compound; symmetry; method; result; measured
SrPdPb2Bi; No. 107; DFT-r2SCAN; formation energy -0.47 eV per atom; -
LaSeS; No. 12; DFT-r2SCAN; formation energy -2.08 eV per atom; -
TlGa2F7; No. 12; r2SCAN+rVV10; net magnetic moment 0.00 μB per atom; -
Na2Mg(SeO4)2·2H2O; P-1; DFT-HSE06; calculated least direct gap 6.01 eV; -
CrAu4; I4/m; DFT-r2SCAN; formation energy -0.08 eV per atom; -
KCoCl4; C2/c; r2SCAN+rVV10; formation energy -1.36 eV per atom; -
K4Ta3NbO12; No. 229; DFT-r2SCAN; calculated band gap 2.41 eV; -
BeHfF6; No. 225; DFT-r2SCAN; "density 4.78 g/cm³; energy above competing phases 125 meV/atom; cohesive energy 5.66 eV/atom"; -
Ba2YFe3O8; No. 123; DFT-r2SCAN; "largest atomic moment 3.71 μB; magnetisation 0.00 T; lead of parallel spins over the best other order -309 meV per magnetic atom"; ordered moment = 3.8 μB (for Fe, 10 K, neutron diffraction)
BiSn2S2Br3; Cmcm; DFT-HSE06; calculated least direct gap 1.82 eV; -
rhombohedral perovskite HgTiO3; No. 167; DFT (LDA); density 8.96 g/cm³; -
Li2LaRh; No. 225; r2SCANh; volume 17.8 Å³ per atom; -
VMn4CoGa2; No. 160; DFT-r2SCAN; "largest atomic moment 3.62 μB; magnetisation 0.37 T; size of the spin polarisation at Fermi level 22 %"; -
MgScS2; No. 166; DFT-r2SCAN; "shear modulus 59 GPa; Young's modulus 146 GPa"; -
CuScSe2; No. 156; DFT-r2SCAN; formation energy -1.28 eV per atom; -
PtSi2As2; No. 9; r2SCAN+rVV10; "shear modulus 74 GPa; Young's modulus 186 GPa"; -